Calculated properties

crystal	system	functional	remark	Gibbs energy of the product complex relative to the separated reactants (25 °C) [kJ/mol]
aqueous hydrolysis of the silicon model compound Si(SiH₃)₂(OH)-SiH₃ at the Si-Si bond	+4 explicit H2O, pure H2O, associative	ωB97M-V/SMD//B3LYP-D4	this method missed its lab check	-72.7
Si–Si bond rupture in aqueous medium with OH⁻ as the etching species (silicon represented by the cluster SiH(SiH₃)(OH)–SiH₃)	associative pathway, 3 additional explicit waters, etchant concentration 1 mol/L	PBE0-D3(BJ)/SMD//B3LYP-D4	this method missed its lab check	-81.3
the aqueous cleavage of the Si-Sn bond of SiH3-SnH3 (a cluster model of SiGeSn) by HF2⁻	3 further explicit waters, etchant at 1 mol/L, associative path	ωB97M-V/SMD//B3LYP-D4	this method missed its lab check	-57.9
aqueous cleavage of the Si-O bond of Si(OH)3-OCH3 (a cluster model of deposited SiO2) by HF	associative pathway, 3 additional explicit waters, etchant concentration 1 mol/L	ωB97M-V/SMD//B3LYP-D4	this method missed its lab check	-3.7
the aqueous cleavage of the Si-N bond of Si(NHSiH3)(OSiH3)(OH)-NHSiH3 (a cluster model of silicon oxynitride) by HF with H3O⁺	3 further explicit waters, etchant at 1 mol/L, its parts already together, associative path	ωB97M-V/C-PCM//B3LYP-D4	this method missed its lab check	-80.5
the aqueous cleavage of the Si-O bond of Si(OSiH3)(OH)2-OSiH3 (a cluster model of SiO2) by HF with HCl	3 further explicit waters, etchant at 1 mol/L, its parts already together, associative path	ωB97M-V/C-PCM//B3LYP-D4	this method missed its lab check	11.5
Si–Si bond cleavage by aqueous F⁻ at the (100)-like Si(OH)₂-Si edge site of the H-terminated Si10 cage cluster	associative pathway, 3 additional explicit waters, etchant concentration 1 mol/L	ωB97M-V/C-PCM//B3LYP-D4	this method missed its lab check	-63.6
aqueous cleavage of the Si-O bond of SiF3-OSO2OH (a cluster model of SiO2 in sulfuric acid) by water	+3 explicit H2O, pure H2O, associative	LC-ωPBE-D3(BJ)/SMD//B3LYP-D4	this method missed its lab check	-74.6
the aqueous cleavage of the Si-Si bond of Si(NH2)3-SiH3 (a cluster model of silicon-rich nitride) by HF	3 further explicit waters, etchant at 1 mol/L, associative path	ωB97M-V/SMD//B3LYP-D4	this method missed its lab check	-159.9
Si–N bond cleavage by H2O in the hydrogen-rich nitride or polysilazane cluster model SiH₂(NH₂)-NHSiH₃ in aqueous solution	+3 explicit H2O, pure H2O, associative	DLPNO-CCSD(T)/CBS//B3LYP-D4 plus ωB97M-V/SMD solvation	this method missed its lab check	-33.4
breaking of the Ge-Si bond in a cluster model of SiGe, Ge(SiH₃)(OH)₂-SiH₃, on reaction with OH⁻ in the aqueous phase	associative pathway, 3 additional explicit waters, etchant concentration 1 mol/L	PBE0-D3(BJ)/SMD//B3LYP-D4	this method missed its lab check	-9.4
Si–Si bond cleavage by aqueous F⁻ at the (100)-like SiHF-Si edge site of the H-terminated Si10 cage cluster	associative pathway, 3 additional explicit waters, etchant concentration 1 mol/L	ωB97M-V/C-PCM//B3LYP-D4	this method missed its lab check	-87.5
rupture of the Si–N linkage of Si(NH₂)₃–NH₂ (a molecular model of silicon nitride) by HF and H₃O⁺ acting together in water	reactants plus 3 explicit H2O, preformed etchant complex conc. 1 M, associative mechanism	DLPNO-CCSD(T)/CBS//B3LYP-D4 plus ωB97M-V/SMD solvation	this method missed its lab check	-218.2
Ge(OSiH₃)₂(SiH₃)-SiH₃ + CH3C(O)OOH reaction in water (Ge–Si bond oxidation, cluster model of SiGe under native oxide)	3 extra explicit H2O, [etchant] = 1 M, multistep oxidation pathway	LC-ωPBE-D3(BJ)/SMD//B3LYP-D4	this method missed its lab check	-438.2
Hf-O bond breaking by F⁻(aq) in HfO₂ modeled as a Hf(OH)₃-OHf(OH)₃ cluster	1 further explicit water, etchant at 1 mol/L, a path on which the metal first binds the new group	PBE0-D3(BJ)/SMD//B3LYP-D4	this method missed its lab check; includes the metal's uptake of water; the metal may hold too few waters; with so few waters the separated reactants lie too high, so the etchant seems too reactive; forms with a further bridge, which can be much lower, were left out	-44.2
the aqueous cleavage of the Si-N bond of Si(NHSiH3)3-NH2 (a cluster model of silicon nitride) by HF with H3O⁺	3 further explicit waters, etchant at 1 mol/L, its parts already together, associative path	LC-ωPBE-D3(BJ)/SMD//B3LYP-D4	this method missed its lab check	-102.6